## HfZrN2 (space group P-6m2, No. 187), (11-20) face, t_film = 9.4 Å
r²SCAN results
DOS near E_F (about ±0.2 eV): 0.413 states/eV per atom